Calculations on HoAgPb [#186] with r²SCAN yield a states at Fermi level with spin-orbit coupling of 0.12 per eV per atom.

Calculations on CrFe2Ni [#119] with r²SCAN yield a volume of 11.7 Å³ per atom.

Calculations on AcCuSbH [P3m1] with r²SCAN yield a quadrupole coupling size (H) of 0.018 MHz and a highest NQR line (H) of 0.013 MHz.

With r²SCAN, we obtain for CaLaPdZn [#216] a formation energy of -0.51 eV per atom.

Calculations on CaNi6As4 [#187] with r²SCAN yield a permittivity at 633 nm (ε1) of 0.18 and a permittivity at 633 nm (ε2) of 14.

With r²SCAN, we obtain for YPdGa3 [I-4m2] (remark: metallic, and in good metals electrons carry most of the heat) a bulk over shear modulus of 2.68, a longitudinal sound speed of 4.56 km/s, a transverse sound speed of 2.28 km/s, a mean sound speed of 2.55 km/s, a Debye temperature of 289 K and a minimum lattice thermal conductivity of 0.73 W/(m K).

With HSE06, we obtain for BaAc2MnS5 [#140] a computed band gap of 2.61 eV.

With HSE06, we obtain for NiRh2S4 [#227] a sizes of the largest moments within atomic spheres (Ni) of 1.37 μB.